{"formula": "Ta2Te", "sg": "P4/nmm", "xc": "GGA-PBEsol", "shear modulus [GPa]": 27, "E-modulus [GPa]": 70}
{"formula": "rhombohedral Th2Te3F2", "sg": "R3m", "xc": "r²SCAN", "shear modulus [GPa]": 15, "E-modulus [GPa]": 39}
{"formula": "Zr4CoNi3Ge4", "sg": "P-43m", "xc": "r²SCAN", "shear modulus [GPa]": 82, "E-modulus [GPa]": 208}
{"formula": "ScNbFeAl3", "sg": "Cm", "xc": "r²SCAN", "shear modulus [GPa]": 94, "E-modulus [GPa]": 226}
{"formula": "tetragonal TlTcO4", "xc": "r²SCAN+rVV10", "shear modulus [GPa]": 7, "E-modulus [GPa]": 20}
{"formula": "hexagonal AlZr3N2", "sg": "P63/mmc", "xc": "r²SCAN", "shear modulus [GPa]": 123, "E-modulus [GPa]": 300}
{"formula": "InAlCl4", "sg": "P21/c", "xc": "r²SCAN", "shear modulus [GPa]": 4, "E-modulus [GPa]": 10}
{"formula": "orthorhombic Mg23ZnSb4As4N8", "sg": "Amm2", "xc": "r²SCAN", "shear modulus [GPa]": 71, "E-modulus [GPa]": 169}
{"formula": "triclinic CdCO2I2", "sg": "P-1", "xc": "r²SCAN+rVV10", "shear modulus [GPa]": 6.6, "E-modulus [GPa]": 17.1}
{"formula": "Sr2NCl", "sg": "R-3m", "xc": "r²SCAN", "shear modulus [GPa]": 33, "E-modulus [GPa]": 82}
{"formula": "tetragonal Li2CaTiO4", "sg": "I-42m", "xc": "r²SCAN", "shear modulus [GPa]": 37, "E-modulus [GPa]": 97}
{"formula": "rhombohedral Sr3Lu4O9", "sg": "R3", "xc": "r²SCAN", "shear modulus [GPa]": 57, "E-modulus [GPa]": 148}
{"formula": "cubic Sc12AlSe16", "sg": "I-43m", "xc": "r²SCAN", "shear modulus [GPa]": 47, "E-modulus [GPa]": 115}
{"formula": "monoclinic La7Sc8ThO24", "sg": "Pm", "xc": "r²SCAN", "shear modulus [GPa]": 81, "E-modulus [GPa]": 209}
{"formula": "orthorhombic Ba2Pt", "sg": "Pnma", "xc": "r²SCAN", "shear modulus [GPa]": 9, "E-modulus [GPa]": 24}
{"formula": "hexagonal Hf6Ta3Sn4C6", "sg": "P63/mmc", "xc": "r²SCAN", "shear modulus [GPa]": 102, "E-modulus [GPa]": 252}
{"formula": "MoO2", "sg": "Pnma", "xc": "r²SCAN", "shear modulus [GPa]": 126, "E-modulus [GPa]": 316}
{"formula": "orthorhombic Ni4SnGe", "sg": "Pmn21", "xc": "r²SCAN", "shear modulus [GPa]": 33, "E-modulus [GPa]": 94}
{"formula": "rhombohedral K2Ba3Mg2H12", "sg": "R-3m", "xc": "r²SCAN", "shear modulus [GPa]": 18, "E-modulus [GPa]": 44}
{"formula": "orthorhombic La3InO6", "sg": "Cmc21", "xc": "r²SCAN", "shear modulus [GPa]": 45, "E-modulus [GPa]": 121}
{"formula": "trigonal CaLu3BiSi3O13", "sg": "P-3", "xc": "r²SCAN", "shear modulus [GPa]": 60, "E-modulus [GPa]": 157}
{"formula": "Na3InSb2", "sg": "Ibam", "xc": "r²SCAN+rVV10", "shear modulus [GPa]": 11, "E-modulus [GPa]": 28}
{"formula": "monoclinic La2CuScO6", "sg": "P21/c", "xc": "r²SCAN", "shear modulus [GPa]": 81, "E-modulus [GPa]": 208}
{"formula": "triclinic LiSr4GdAg6(AsO4)6", "sg": "P-1", "xc": "r²SCAN", "shear modulus [GPa]": 23, "E-modulus [GPa]": 62}
{"formula": "orthorhombic Ac2S3", "sg": "Pnma", "xc": "r²SCAN", "shear modulus [GPa]": 32, "E-modulus [GPa]": 83}
{"formula": "monoclinic KLiAgSbSe2S2", "sg": "C2", "xc": "r²SCAN+rVV10", "shear modulus [GPa]": 12, "E-modulus [GPa]": 32}
{"formula": "Zn2Fe3RhO8", "sg": "Cm", "xc": "r²SCAN+U", "shear modulus [GPa]": 65, "E-modulus [GPa]": 176}
{"formula": "rhombohedral Sc6Ni13Pt3Si7", "sg": "R3m", "xc": "r²SCAN", "shear modulus [GPa]": 86, "E-modulus [GPa]": 222}
{"formula": "tetragonal LuW2Mo", "sg": "P4/nmm", "xc": "r²SCAN", "shear modulus [GPa]": 73, "E-modulus [GPa]": 188}
{"formula": "tetragonal KMnS2", "sg": "I-4m2", "xc": "r²SCAN", "shear modulus [GPa]": 18, "E-modulus [GPa]": 46}
{"formula": "tetragonal Ba10CoMo9O40", "sg": "I-4", "xc": "r²SCAN+U", "shear modulus [GPa]": 25, "E-modulus [GPa]": 66}
{"formula": "monoclinic Hg5Cd5Te2S8", "sg": "P21", "xc": "r²SCAN", "shear modulus [GPa]": 15, "E-modulus [GPa]": 41}